{"formula": "MgPd3Au", "sg": "No. 15", "xc": "r²SCAN", "electron occupation of the 4d subshell per palladium atom": 9.5, "normalized first moment of the occupied Pd 4d projected density of states about EF [eV]": -2.39, "electron occupation of the 5d subshell per gold atom": 9.7, "normalized first moment of the occupied Au 5d projected density of states about EF [eV]": -4.46}
{"formula": "Mg(HF)2(AsF6)2", "sg": "No. 2", "xc": "r2SCAN+rVV10", "electron occupation of the 2p subshell per fluorine atom": 5.6, "band center ε_2p − E_VBM of occupied F states [eV]": -1.89}
{"formula": "PrP5O14", "sg": "P21/c", "xc": "r²SCAN", "electron occupation of the 5d subshell per praseodymium atom": 1.0, "band center ε_5d − E_VBM of occupied Pr states [eV]": -3.59, "electron occupation of the 3p subshell per phosphorus atom": 1.1, "band center ε_3p − E_VBM of occupied P states [eV]": -5.89, "electron occupation of the 2p subshell per oxygen atom": 4.9, "band center ε_2p − E_VBM of occupied O states [eV]": -2.97}
{"formula": "MoRu5Ga4", "sg": "No. 123", "xc": "r²SCAN", "electron occupation of the 4d subshell per molybdenum atom": 5.0, "normalized first moment of the occupied Mo 4d projected density of states about EF [eV]": -3.34, "electron occupation of the 4d subshell per ruthenium atom": 7.4, "normalized first moment of the occupied Ru 4d projected density of states about EF [eV]": -2.41, "electron occupation of the 4s subshell per gallium atom": 0.9, "normalized first moment of the occupied Ga 4s projected density of states about EF [eV]": -7.57}
{"formula": "Y6TeO12", "sg": "No. 148", "xc": "r²SCAN", "electron occupation of the 4d subshell per yttrium atom": 1.2, "band center ε_4d − E_VBM of occupied Y states [eV]": -2.16, "electron occupation of the 5s subshell per tellurium atom": 0.7, "band center ε_5s − E_VBM of occupied Te states [eV]": -9.11, "electron occupation of the 5p subshell per tellurium atom": 1.3, "band center ε_5p − E_VBM of occupied Te states [eV]": -5.14}
{"formula": "Ni2Te3", "sg": "No. 167", "xc": "r²SCAN", "electron occupation of the 3d subshell per nickel atom": 8.9, "normalized first moment of the occupied Ni 3d projected density of states about EF [eV]": -2.28, "electron occupation of the 5s subshell per tellurium atom": 1.9, "normalized first moment of the occupied Te 5s projected density of states about EF [eV]": -11.87, "electron occupation of the 5p subshell per tellurium atom": 4.2, "normalized first moment of the occupied Te 5p projected density of states about EF [eV]": -3.71}
{"formula": "LiInMo3O8", "sg": "No. 156", "xc": "r2SCAN+U", "electron occupation of the 2p subshell per oxygen atom": 4.9, "band center ε_2p − E_VBM of occupied O states [eV]": -3.66}
{"formula": "C14H12CdN4OS2", "sg": "No. 15", "xc": "r2SCAN+rVV10", "electron occupation of the 4d subshell per cadmium atom": 10, "band center ε_4d − E_VBM of occupied Cd states [eV]": -7.56, "electron occupation of the 2p subshell per carbon atom": 2.7, "band center ε_2p − E_VBM of occupied C states [eV]": -5.14, "electron occupation of the 2p subshell per oxygen atom": 4.4, "band center ε_2p − E_VBM of occupied O states [eV]": -5.27}
{"formula": "Ni6BAs2", "sg": "P-62m", "xc": "r²SCAN", "electron occupation of the 3d subshell per nickel atom": 8.8, "normalized first moment of the occupied Ni 3d projected density of states about EF [eV]": -2.42, "electron occupation of the 2p subshell per boron atom": 2.8, "normalized first moment of the occupied B 2p projected density of states about EF [eV]": -4.86, "electron occupation of the 4s subshell per arsenic atom": 1.6, "normalized first moment of the occupied As 4s projected density of states about EF [eV]": -12.91}
{"formula": "ZnNi2O4", "sg": "No. 141", "xc": "r2SCAN+U", "electron occupation of the 3d subshell per zinc atom": 9.9, "band center ε_3d − E_VBM of occupied Zn states [eV]": -5.43, "electron occupation of the 3d subshell per nickel atom": 8.0, "band center ε_3d − E_VBM of occupied Ni states [eV]": -3.90, "electron occupation of the 2p subshell per oxygen atom": 5.1, "band center ε_2p − E_VBM of occupied O states [eV]": -4.05}
{"formula": "La2ZnIrO6", "sg": "R-3", "xc": "r²SCAN", "electron occupation of the 5d subshell per lanthanum atom": 1.2, "band center ε_5d − E_VBM of occupied La states [eV]": -4.26, "electron occupation of the 4f subshell per lanthanum atom": 0.2, "band center ε_4f − E_VBM of occupied La states [eV]": -3.23, "electron occupation of the 3d subshell per zinc atom": 9.9, "band center ε_3d − E_VBM of occupied Zn states [eV]": -5.83}
{"formula": "Ac3FeO6", "sg": "Cmc21", "xc": "r2SCAN+U", "electron occupation of the 2p subshell per oxygen atom": 4.8, "band center ε_2p − E_VBM of occupied O states [eV]": -1.66}